vdW-DF2 predicts that Cu2HgGeS2Te2 (C2, no. 5) (remark: without LO-TO splitting) has a top zone-centre optical mode of 263 cm^-1.
optB88-vdW gives Rb2K2Na4Se3S (I4mm, no. 107) (remark: doubtful: it includes the strain energy of another functional's geometry) a mixing energy relative to RbKNa2Se2 and RbKNa2S2 in the P4mm structure of 4.910 meV atom⁻¹.